First-principles data

Formula, Symmetry, Method, Remark, Incompressibility [GPa], lab value
W5Au3, No. 229, EAM (force field), doubtful: the cell is unstable against strain in DFT, 291, -
NaLiTaNbO6, No. 146, PBE, -, 101, -
ordered Sn0.125Si0.375Ge0.5, No. 215, LDA, -, 77, -
MnFeNi, No. 107, MEAM (force field), -, 161, -
LiAlO2, No. 123, PBEsol, -, 199, -
GaAlNP, No. 160, MACE-MPA-0 (machine-learned potential), -, 88, -
Au, No. 225, WC, -, 193, bulk modulus = 165 GPa
Cs2Pb2Sn2O7, P-3, MACE-MPA-0 (machine-learned potential), -, 25, -
Fe3PtPdNi, Amm2, MACE-MPA-0 (machine-learned potential), -, 177, -
TiMoN2, No. 187, PET-OMAD-S (machine-learned potential), -, 297, -
TiNbRu4Al2, No. 166, PBE, -, 219, -
Al3InGa4As8, P3m1, PET-MAD-S 1.6 (machine-learned potential), -, 65, -